Simulation summary

| Formula | Case | Theory | Remark | Result |
|---|---|---|---|---|
| amorphous Al2O3 with 7.2 OH per nm² | MoCl5 adsorbed on a full inhibitor layer of CF3C2H4SH (bound by CF3C2H4SH + OH* → C3H4SF3* + H2O; 2.7 per nm²), less one molecule per cell,, 1.11 nm² cell | r²SCAN+rVV10 | one patch of a glass that a learned potential made; the slab has a lower form | shortest distance from the molecule's Cl to the surface's H 2.12 Å; shortest distance from the molecule's Mo to an inhibitor's S 2.49 Å; height of the precursor's Mo above the undisturbed layer's top heavy atom -1.9 Å; net Bader charge of the adsorbed molecule -0.46 e |
| amorphous Si3N4 with 4.3×10¹⁴ cm⁻² NH2 and 4.3×10¹⁴ cm⁻² NH | HfCl4 adsorbed on a full inhibitor layer of butylamine (bound by BuNH2 → C4H11N*; 1.7 per nm²), 1.16 nm² cell | r²SCAN+rVV10 | one patch of a glass that a learned potential made; the slab has a lower form | shortest distance from the molecule's Cl to the surface's H 2.21 Å; shortest distance from the molecule's Hf to the surface's N 2.34 Å; height of the precursor's Hf above the undisturbed layer's top heavy atom -1.3 Å; net Bader charge of the adsorbed molecule -0.17 e |